Calculated properties

When the (001) surface of YCu3P2 (C2/m) (19.0 Å film) is calculated with PBEsol, the surface energy is 1.10 J/m2.
When the (100) Mg5Zn4 surface (I4/mmm) (t_film = 4.4 Å) is calculated with BEEF-vdW (remark: doubtful: it includes the strain energy of another functional's geometry), the surface energy is 0.75 J/m2.
When the (11-20) surface of BaPt (P63/mmc) (5.0 Å film) is calculated with SCAN+rVV10, the surface energy is 0.66 J/m2.
When the (100) HfPt3Pd4 surface (Immm) (t_film = 9.8 Å) is calculated with r2SCAN+D3(BJ), the surface energy is 2.50 J/m2.
We ran r²SCAN on the (010) MgPd3P surface (P2_1/m) (t_film = 3.9 Å) and found that its surface energy is 1.00 J/m2.
When the (111) surface of La2NiGa6 (Fm-3m) (10.2 Å film) is calculated with SOGGA (remark: doubtful: it includes the strain energy of another functional's geometry), the surface energy is 1.33 J/m2.
When the (0001) MgAg4Al2 surface (R-3m) (t_film = 6.9 Å) is calculated with HSE06 (remark: doubtful: it includes the strain energy of another functional's geometry), the surface energy is 0.68 J/m2.
When the (10-10) KYTe2 surface (R-3m) (t_film = 5.1 Å) is calculated with LDA (remark: doubtful: it includes the strain energy of another functional's geometry), the surface energy is 0.66 J/m2.
When the (100) TiMoSi4 surface (C2/m) (t_film = 13.5 Å) is calculated with rev-vdW-DF2 (remark: doubtful: it includes the strain energy of another functional's geometry), the surface energy is 1.45 J/m2.
We ran SevenNet-l3i5 (machine-learned potential) on the (010) surface of MnNi5 (Cmmm) (20.9 Å film) and found that its surface energy is 2.01 J/m2.
When the (11-20) ordered Mg0.2Hg0.6Zn0.2Te surface (R3m) (t_film = 9.1 Å) is calculated with r2SCAN+D3(BJ) (remark: doubtful: it includes the strain energy of another functional's geometry), the surface energy is 0.30 J/m2.
When the (010) Pb3CdSnTe5 surface (Cm) (t_film = 9.0 Å) is calculated with HSE06, the surface energy is 0.15 J/m2.
We ran r²SCAN on the (110) Sr4Mg3Ag surface (P4/mmm) (t_film = 14.3 Å) and found that its surface energy is 0.53 J/m2.
When the (100) Cs2RbMnO4 surface (Imm2) (t_film = 15.7 Å) is calculated with r2SCAN+rVV10 (remark: doubtful: it includes the strain energy of another functional's geometry), the surface energy is 0.43 J/m2.
When the (100) CaZn3Ga surface (I4mm) (t_film = 6.3 Å) is calculated with HSE06 (remark: doubtful: it includes the strain energy of another functional's geometry), the surface energy is 0.98 J/m2.
When the (11-20) In2AlN3 surface (P-3m1) (t_film = 9.4 Å) is calculated with PET-OMat-S (machine-learned potential), the surface energy is 1.40 J/m2.
When the (010) Ca3Ni2Ga4 surface (C2/m) (t_film = 6.4 Å) is calculated with PBEsol, the surface energy is 1.12 J/m2.
We ran PET-OMat-S (machine-learned potential) on the (001) surface of NiGe (P4/nmm) (4.8 Å film) and found that its surface energy is 0.86 J/m2.
We ran PET-MAD-S 1.6 (machine-learned potential) on the (001) ZrWSi surface (Pnma) (t_film = 8.2 Å) and found that its surface energy is 2.74 J/m2.
When the (001) Cs2NbBr2I4 surface (C2/m) (t_film = 13.1 Å) is calculated with PBEsol, the surface energy is 0.04 J/m2.
We ran PBEsol on the (10-10) Li3TbBi2 surface (P-3m1) (t_film = 8.0 Å) and found that its surface energy is 0.90 J/m2.
When the (001) Ru5Pt4 surface (I4/mmm) (t_film = 3.8 Å) is calculated with r²SCAN, the surface energy is 2.63 J/m2.
When the (111) antifluorite dimagnesium carbide surface (t_film = 9.4 Å) is calculated with HSE12s (remark: doubtful: it includes the strain energy of another functional's geometry), the surface energy is 0.99 J/m2.
When the (001) Pt2Ni surface (I4/mmm) (t_film = 11.0 Å) is calculated with HSEsol (remark: doubtful: it includes the strain energy of another functional's geometry), the surface energy is 2.05 J/m2.